Simulation summary

r²SCAN molecular dynamics predicts that one impact of a neutral 25 eV Ar atom on MoS2 monolayer (incident along the normal, on a line that passes 0.98 Å from S at the top and 1.12 Å from Mo 1.6 Å below the top, slab at 0 K, depths below the host's highest atom, negative above it) (remark: one trajectory, not a mean) has a projectile depth d(t = 72 fs) of -0.55 Å, a projectile depth d(t = 92.3 fs) of -1.18 Å, a projectile depth d(t = 109.3 fs) of -1.83 Å, a projectile depth d(t = 140 fs) of -3.13 Å and a projectile depth d(t = 155.1 fs) of -3.78 Å.